Simulation summary

Task: estimate the PBEsol on rescaled r²SCAN geometries result for the Al-B pair (Al on Ru's site and interstitial B) in Ru (space group P63/mmc) (96-site supercell, 2.10 Å apart, sharing 2 host neighbours, B beside 5 Ru) (remark: not checked against measurements; the interaction reaches far, so further shells and periodic images may matter; may not be converged with the k-mesh).
Answer: binding energy of the complex (positive if association is favoured) -0.047 eV